Calculations on SnInPd4Ca2(10-10) surface (P-3m1) (3.9-Å-thick slab) with DFT (r2SCAN) (remark: doubtful) yield a density of states within about 0.2 eV of the Fermi level of 0.634 states/eV per atom. With DFT (LDA), we obtain for Fe2MnGe(1 1 0) surface (F-43m) (7.9-Å-thick slab) a density of states within about 0.2 eV of the Fermi level of 1.271 states/eV per atom, a spin polarisation near the Fermi level of 10.44 % and a largest spin moment on one atom of 2.625 μB. Calculations on Nb4N5(1 0 0) surface (I4/m) (3.4-Å-thick slab) with DFT-PBEsol yield a density of states within about 0.2 eV of the Fermi level of 0.387 states/eV per atom. With DFT-PBEsol, we obtain for Cu7Ag2(1 0 0) surface (C2/m) (10.4-Å-thick slab) a density of states within about 0.2 eV of the Fermi level of 0.297 states/eV per atom. Calculations on AlAu2(0 0 1) surface (Pnma) (4.4-Å-thick slab) with DFT (r2SCAN) (remark: doubtful) yield a density of states within about 0.2 eV of the Fermi level of 0.497 states/eV per atom. With r2SCAN+SOC, we obtain for AuZr8(0 0 1) surface (I4/mmm) (8.4-Å-thick slab) a density of states within about 0.2 eV of the Fermi level of 0.928 states/eV per atom. Calculations on the (001) surface of SrNiSi (P213) (9.4 Å film) with HSEsol yield a density of states within about 0.2 eV of the Fermi level of 0.467 states/eV per atom. With rev-vdW-DF2, we obtain for TaTi2 (P6/mmm) a density of states within about 0.2 eV of the Fermi level of 1.348 states/eV per atom and a mean Fermi velocity of 2.767 10⁵ m/s. With DFT-PBEsol, we obtain for Cu5Ag(0 1 0) surface (Cmmm) (21.9-Å-thick slab) (remark: doubtful) a density of states within about 0.2 eV of the Fermi level of 0.266 states/eV per atom. With DFT-PBEsol, we obtain for a (11-20) slab of Al2AgAu2Sr (~9 Å thick, outermost Ag replaced by Cd) (remark: doubtful) a density of states within about 0.2 eV of the Fermi level of 0.448 states/eV per atom. With hybrid DFT (HSE06), we obtain for a (110) slab of In2MgSr3 (~9 Å thick, outermost In replaced by Cd) (remark: doubtful) a density of states within about 0.2 eV of the Fermi level of 0.666 states/eV per atom. Calculations on a (010) slab of Ru2MoNb3 (~13 Å thick ({110} of the parent cubic lattice), outermost Ru replaced by Rh) with hybrid DFT (HSE06) yield a density of states within about 0.2 eV of the Fermi level of 0.431 states/eV per atom. Calculations on a 2D slab of MoSnSe3Te (Pm) (1L) with MVS yield a density of states within about 0.2 eV of the Fermi level of 0.347 states/eV per atom. Calculations on Sn2Ni2Sr2N (C2/m) with hybrid DFT (HSE06) yield a density of states within about 0.2 eV of the Fermi level of 0.397 states/eV per atom. With DFT-PBEsol, we obtain for ZnAgScY(1 1 0) surface (F-43m) (4.9-Å-thick slab) a density of states within about 0.2 eV of the Fermi level of 0.972 states/eV per atom. With DFT-PBEsol, we obtain for Sc3AsS2(10-10) surface (P-3m1) (6.4-Å-thick slab) a density of states within about 0.2 eV of the Fermi level of 0.573 states/eV per atom. Calculations on a (0001) film of Ti2VMo2 (about 14 Å thick (on the ordered crystal's own axes)) with DFT (LDA) yield a density of states within about 0.2 eV of the Fermi level of 1.241 states/eV per atom. With DFT (r2SCAN), we obtain for Ga2PdSr (R-3m) a density of states within about 0.2 eV of the Fermi level of 0.752 states/eV per atom and a mean Fermi velocity of 4.799 10⁵ m/s. With r2SCAN+rVV10, we obtain for NiRuSi(0 0 1) surface (Pnma) (10.4-Å-thick slab) a density of states within about 0.2 eV of the Fermi level of 0.882 states/eV per atom. Calculations on a (100) film of BaFeSi3 (about 8 Å thick (on the ordered crystal's own axes), with Ni for the outermost Fe) with r2SCAN-L yield a density of states within about 0.2 eV of the Fermi level of 0.618 states/eV per atom. With hybrid DFT (HSE06), we obtain for Al2NbZr3C2(11-20) surface (P3m1) (6.5-Å-thick slab) a density of states within about 0.2 eV of the Fermi level of 0.416 states/eV per atom. Calculations on PtNbSi(0 0 1) surface (Pnma) (11.0-Å-thick slab) with hybrid DFT (HSE06) yield a density of states within about 0.2 eV of the Fermi level of 0.496 states/eV per atom. With DFT-PBEsol, we obtain for Hf4NO(0 0 1) surface (P21/c) (14.0-Å-thick slab) a density of states within about 0.2 eV of the Fermi level of 0.798 states/eV per atom. Calculations on MnFe2CoNi2 (P4mm) with DFT (r2SCAN) yield a density of states within about 0.2 eV of the Fermi level of 0.661 states/eV per atom, a spin polarisation near the Fermi level of -34.89 % and a largest spin moment on one atom of 3.137 μB. Calculations on AlSc5Mg4(1 1 0) surface (P4/mmm) (9.9-Å-thick slab) with DFT (r2SCAN) yield a density of states within about 0.2 eV of the Fermi level of 1.247 states/eV per atom. Calculations on Pt7Rh2(10-10) surface (P-31m) (16.5-Å-thick slab) with DFT-PBEsol yield a density of states within about 0.2 eV of the Fermi level of 1.894 states/eV per atom. Calculations on Au2PdLa3Mg3(10-10) surface (P-62m) (20.1-Å-thick slab) with DFT (r2SCAN) yield a density of states within about 0.2 eV of the Fermi level of 0.844 states/eV per atom. Calculations on ZrTe2 (C2/m) with vdW-DF3-opt1 yield a density of states within about 0.2 eV of the Fermi level of 0.328 states/eV per atom. Calculations on RhCo3 (Pm-3m) with BLYP yield a density of states within about 0.2 eV of the Fermi level of 1.417 states/eV per atom, a mean Fermi velocity of 3.043 10⁵ m/s, a spin polarisation near the Fermi level of -39.29 % and a largest spin moment on one atom of 1.593 μB. With DFT (LDA), we obtain for Au2Nb(10-10) surface (P6/mmm) (4.0-Å-thick slab) a density of states within about 0.2 eV of the Fermi level of 1.284 states/eV per atom. Calculations on Cu2La2CaO6(1 0 1) surface (I4/mmm) (3.7-Å-thick slab) with DFT-PBEsol yield a density of states within about 0.2 eV of the Fermi level of 0.488 states/eV per atom. Calculations on Al3Ag(1 0 0) surface (Pmmn) (5.8-Å-thick slab) with DFT (r2SCAN) yield a density of states within about 0.2 eV of the Fermi level of 0.283 states/eV per atom.